First-principles data

formula	space group	case	functional	remark	result
Sr-doped m-Hf0.5Zr0.5O2 (space group P21/c), 3.12 cat.% Sr, with 1.56% compensating and 1.56% uncompensated vacancies on the O sites	-	stress-free, one quasi-random Zr16Hf15SrO62 cell	r2SCAN+rVV10	not checked against measurements	shortest axis of the pseudocubic unit cell 5.113 Å; intermediate-length cell edge in the pseudocubic setting 5.219 Å; longest pseudocubic lattice parameter 5.274 Å
CdTe:Sb (F-43m, N_Sb = 4.5×10²⁰ cm⁻³, 3.12% of Te sites)	-	periodic array of neutral dopants, at the undoped r2SCAN+rVV10 lattice, no spin-orbit coupling	HSE06 on r2SCAN geometries	not checked against measurements	rigid-band EV − EF of the undoped host at the same hole density 0.131 eV; D(EF) for rigid bands of the pure host at matched hole density 5.2e+21 per eV per cm³
ZrO2 (polar orthorhombic, No. 29) doped with Y and Nb on 6.25% and 6.25% of the cation sites respectively	-	clamped to the polar phase's (001) plane at +2% biaxial strain, in its own lowest orientation, one quasi-random Zr28Y2Nb2O64 cell	r2SCAN+rVV10	-	effective number of nearest neighbors of Y 6.7; average bond length of Y 2.277 Å; effective number of nearest neighbors of Zr 6.5; average bond length of Zr 2.152 Å; effective number of nearest neighbors of Nb 6.0; average bond length of Nb 2.033 Å
Si(100)-(2×1), with one OH and one H on each dimer, and every OH on the same side of the row	-	band of the antisymmetric Hf-Cl stretch of Cl bonded to Hf (one mode per cell) at the reacting site after the step O-H* + O-HfCl3* → (O)2HfCl2* + HCl (earlier: HfCl4 binds at O-H and loses Cl as HCl), 1.2 nm² cell	rev-vdW-DF2	not checked against measurements; the product may have lower forms	IR intensity per cell with the field normal to the surface 8.5 km/mol
aqueous conversion of [Y(C2H3O2)(OH)(H2O)5]⁺ (distorted dodecahedral, singlet, ligand bound by 2 carboxyl O) to [Y(C2H3O2)(OH)(H2O)4]⁺ (pentagonal bipyramidal, singlet, ligand bound by 2 carboxyl O)	-	balanced by liquid water; ligand, in any protonation state: acetate	PBE0-D3(BJ)/SMD//B3LYP-D4 with no outer waters	not checked against measurements	ΔG⦵ at 25 °C -10.5 kJ mol⁻¹
the aqueous cleavage of the Si-C bond of SiF3-C2H5 (a cluster model of a low-k film, as made or after a plasma) by HF2⁻	-	3 further explicit waters, etchant at 1 mol/L, an alternative to the lowest path found, associative path	LC-ωPBE-D3(BJ)/SMD//B3LYP-D4	this method missed its lab check	maximum Gibbs energy rise from the reactants or any minimum to a later transition state at 25 °C 126.5 kJ mol⁻¹
Mo(110) (clean surface)	-	Ru atom (bonded to 6 C, and to 4 Mo of the surface) of intact adsorbed RuCp2, coverage 0.89 per nm²	PBEsol ΔSCF on r2SCAN+rVV10 geometries	its lab check passed, but had no case like this; partly dissociated, with a bond stretched by over 18%; its calibration, in a metal, may not carry over; less sure for a transition metal in a compound	Ru 3d5/2 core-level binding energy (CLBE, Fermi-level reference, aligned to one measured peak) 279.75 eV
single gold adatom at the B-type step edge, with its triangular microfacet, on osmium (0001)	-	-	RPBE	the same calculation in r2SCAN+rVV10 missed its lab check on metal adatoms	energy change on adsorbing a free atom at the step's foot (negative if bound) -3.007 eV
gas-phase ion-pair formation e⁻ + Mo(vtms)(CO)5 → Mo(CO)5⁻ + SiMe3(vinyl)⁺ + e⁻	-	vtms: vinyltrimethylsilane	ωB97M-V//ωB97X-D3(BJ)	not checked against measurements	thermochemical onset at 0 K 8.58 eV
monoclinic HfO2	P21/c	interstitial Ni, net spin 1 μB at charge +3 and 0 μB at charge +2	HISS	the host itself traps this carrier about as well; this method missed its lab check	(3+/2+) charge transition level above the VBM 0.80 eV; (3+/2+) charge transition level below the CBM 5.78 eV
A-type La2O3	-	Ni_La defect, net spin 2 μB at charge -1 and 1 μB at charge -2, in a metastable form at charge -2	r2SCAN	it has rearranged away from the named sites; such values missed their lab check	Franck–Condon energy EFC in final charge state -1, from the ground-state geometry of initial charge state -2 1.23 eV; Franck–Condon energy EFC in final charge state -2, from the ground-state geometry of initial charge state -1 1.43 eV
wurtzite-type Zn0.67Mg0.33O(0001) capacitor with Rh-terminated RhAl(001) electrodes at zero bias	-	8 cation planes thick, ordered alloy with zigzag chains of the rarer cation, CsCl-type RhAl strained to fit the film, abrupt single-domain model	PBEsol on r2SCAN+rVV10 geometries	the same calculation in HSE06 missed its lab check; the electrode is strained by up to 5.8%; a band edge may be pinned at the Fermi level	electron barrier height for polarization directed away from the interface -0.02 eV; electron SBH at the interface on the head side of the polarization vector 0.26 eV; hole Schottky barrier height with polarization pointing away from the interface 1.64 eV; EF − EV at the interface that the polarisation points towards 1.36 eV